First-principles data

Task: estimate the DFT-HSE06 result for the Mg-O pair (Mg_C–O_C) in cubic diamond (C) (charge -1, spin 1/2, about Cs symmetry, nucleus: C with 4 C at 1.50 to 1.56 Å, 1.5 Å from the atom with the most spin).
Answer: ¹³C hyperfine tensor eigenvalue with the smallest absolute value -21.0 MHz, principal ¹³C hyperfine coupling constant of intermediate magnitude -22.5 MHz, largest-magnitude principal component of the carbon-13 HFC tensor -24.0 MHz and core spin-polarisation contribution to the ¹³C Fermi contact term 3.32 MHz